With HSE06, we obtain for ZrCu$_2$Tl$_2$S$_4$ (#2) a calculated maximum bandgap in the neighbourhood of the Fermi energy of 1.191 eV and a calculated ε(lowest unoccupied) − ε(highest occupied) of 1.191 eV.